Simulation summary

Crystal	Case	Functional	Remark	Result
amorphous Sn58Zn42 oxide	-	r²SCAN+rVV10	a learned potential made the glass; this method failed its lab check; its conductivities tend to be low	Allen-Feldman thermal conductivity at 300 K 0.835 W/(m K); thermal diffusivity at 300 K 0.321 mm²/s
melt-quenched amorphous B0.398C0.318N0.284:H (12 at.% H, mass density 3.049 g cm⁻³)	-	r²SCAN+rVV10	a learned potential made the glass	Young's modulus 541.182 GPa; mean coordination 3.892; mean bond length 1.545 Å; formation energy -0.131 eV/atom; pressure 26.625 GPa
melt-quenched amorphous As–Te–Se (49 at.% As, 30 at.% Te and 21 at.% Se)	-	r²SCAN with HSE06's shift	a learned potential made the glass; this method failed a lab check: Tauc gap, between like materials	calculated Tauc gap 0.965 eV
melt-quenched amorphous tin gallium indium oxide (Sn0.39Ga0.37In0.24O1.695)	-	r²SCAN+rVV10	a learned potential made the glass	electronic dielectric constant 4.18; static dielectric constant 14.5
melt-quenched amorphous As–Se–S (19 at.% As, 37 at.% Se and 44 at.% S)	-	r²SCAN+rVV10	a learned potential made the glass; this method failed its lab check; its conductivities tend to be low	Allen-Feldman thermal conductivity at 300 K 0.133 W/(m K); thermal diffusivity at 300 K 0.101 mm²/s
melt-quenched amorphous silicon-nitrogen (95 at.% Si and 5 at.% N, mass density 2.297 g cm⁻³)	-	r²SCAN+rVV10	a learned potential made the glass; this method failed its lab check; its conductivities tend to be low	Allen-Feldman thermal conductivity (600 K) 0.843 W/(m K)
melt-quenched amorphous La-Si-O-N (cation ratio La:Si = 55:45, N/(N+O) = 0.29)	-	r²SCAN	a learned potential made the glass	formation energy -2.789 eV/atom
melt-quenched amorphous Hf0.65Lu0.15Al0.12Ta0.08Ox	-	r²SCAN	a learned potential made the glass	static dielectric constant 17.625
melt-quenched amorphous Ga–Se (28 at.% Ga and 72 at.% Se)	-	r²SCAN+rVV10	a learned potential made the glass	harmonic heat capacity (500 K) 0.320 J/(g K); harmonic heat capacity (600 K) 0.322 J/(g K)
melt-quenched amorphous HfYOx (Hf:Y = 90:10)	-	r²SCAN+rVV10	a learned potential made the glass	electronic dielectric constant 4.47; static dielectric constant 21.0
melt-quenched amorphous indium-gallium-zinc-oxygen (14.3 at.% In, 14.3 at.% Ga, 14.3 at.% Zn and 57.1 at.% O)	point defect Re_In	HSE	this method missed its lab check; a learned potential made the glass; only 3 of 6 sites gave a value	standard deviation over sites of the vertical level above valence band (charge 0 to +1) 1.12 eV
amorphous La36Hf35Ta29 oxide	-	r²SCAN with HSE06's shift	a learned potential made the glass	calculated Tauc gap 5.243 eV; refractive index at 633 nm 2.055
amorphous Ge21In19Te60	-	r²SCAN with HSE06's shift	a learned potential made the glass; this method failed a lab check: Tauc gap, between like materials	calculated Tauc gap 0.648 eV
amorphous HfO2	Sn on Hf's site, mean over sites	HSE	this method failed its lab check; a learned potential made the glass; the carrier often lies away from the defect	transition level above valence band (+1/0) 0.87 eV; transition level below conduction band (+1/0) 4.75 eV
melt-quenched amorphous Si-Ba-O-N (cation ratio Si:Ba = 93:7, N/(N+O) = 0.77)	-	r²SCAN+rVV10	a learned potential made the glass; this method failed its lab check; its conductivities tend to be low	Allen-Feldman thermal conductivity at 300 K 1.12 W/(m K); thermal diffusivity at 300 K 0.576 mm²/s
melt-quenched amorphous strontium-titanium-oxygen (20 at.% Sr, 20 at.% Ti and 60 at.% O)	point defect Si_Ti, site-averaged	HSE	this method missed its lab check; a learned potential made the glass	vertical level above valence band (charge +1 to 0) 2.73 eV; vertical level below conduction band (charge +1 to 0) 2.12 eV
melt-quenched amorphous TaAlOx (Ta:Al = 76:24)	-	r²SCAN with HSE06's shift	a learned potential made the glass	calculated Tauc gap 4.746 eV; refractive index at 633 nm 2.007
melt-quenched amorphous hafnium-silicon-oxygen (16.7 at.% Hf, 16.7 at.% Si and 66.7 at.% O)	point defect As_Hf, site-averaged	HSE	this method missed its lab check; a learned potential made the glass	vertical level above valence band (charge +1 to 0) 5.18 eV; vertical level below conduction band (charge +1 to 0) 0.78 eV; vertical level above valence band (charge 0 to +1) 0.36 eV; vertical level below conduction band (charge 0 to +1) 5.58 eV; vertical level above valence band (charge 0 to -1) 3.71 eV; vertical level below conduction band (charge 0 to -1) 2.23 eV
melt-quenched amorphous Si–Te (19 at.% Si and 81 at.% Te)	-	r²SCAN+rVV10	a learned potential made the glass; this method failed its lab check; its conductivities tend to be low	Allen-Feldman thermal conductivity (100 K) 0.108 W/(m K); Allen-Feldman thermal conductivity (150 K) 0.111 W/(m K); Allen-Feldman thermal conductivity (200 K) 0.113 W/(m K); Allen-Feldman thermal conductivity (250 K) 0.113 W/(m K); Allen-Feldman thermal conductivity (400 K) 0.114 W/(m K); Allen-Feldman thermal conductivity (500 K) 0.115 W/(m K)
melt-quenched amorphous Ag–Ge–Te–S (15 at.% Ag, 9 at.% Ge, 56 at.% Te and 20 at.% S)	-	r²SCAN+rVV10	a learned potential made the glass; this method failed its lab check; its conductivities tend to be low	Allen-Feldman thermal conductivity (600 K) 0.153 W/(m K)
amorphous Sn10Si5S85	-	r²SCAN+rVV10	a learned potential made the glass; this method failed its lab check; its conductivities tend to be low	Allen-Feldman thermal conductivity (100 K) 0.148 W/(m K); Allen-Feldman thermal conductivity (150 K) 0.159 W/(m K); Allen-Feldman thermal conductivity (200 K) 0.164 W/(m K); Allen-Feldman thermal conductivity (250 K) 0.167 W/(m K); Allen-Feldman thermal conductivity (400 K) 0.170 W/(m K); Allen-Feldman thermal conductivity (500 K) 0.171 W/(m K)
melt-quenched amorphous titanium zirconium oxide (Zr/(Ti+Zr) = 0.15)	-	r²SCAN+rVV10	a learned potential made the glass	Cahill-Pohl minimum thermal conductivity at 300 K 1.2 W/(m K); Cahill-Pohl minimum thermal conductivity at high temperature 1.4 W/(m K); longitudinal speed of sound 6.35 km/s; transverse speed of sound 3.34 km/s
a-W–Ni–Ta–P (30 at.% W, 25 at.% Ni, 20 at.% Ta and 25 at.% P)	-	r²SCAN	a learned potential made the glass	harmonic heat capacity (100 K) 0.127 J/(g K); harmonic heat capacity (150 K) 0.162 J/(g K); harmonic heat capacity (200 K) 0.182 J/(g K); harmonic heat capacity (250 K) 0.194 J/(g K); harmonic heat capacity (300 K) 0.201 J/(g K); harmonic heat capacity (400 K) 0.208 J/(g K)
melt-quenched amorphous Hf0.63Ti0.2La0.17Ox	-	r²SCAN+rVV10	a learned potential made the glass; this method failed its lab check; its conductivities tend to be low	Allen-Feldman thermal conductivity (100 K) 0.386 W/(m K); Allen-Feldman thermal conductivity (150 K) 0.535 W/(m K); Allen-Feldman thermal conductivity (200 K) 0.650 W/(m K); Allen-Feldman thermal conductivity (250 K) 0.734 W/(m K); Allen-Feldman thermal conductivity (400 K) 0.871 W/(m K); Allen-Feldman thermal conductivity (500 K) 0.914 W/(m K)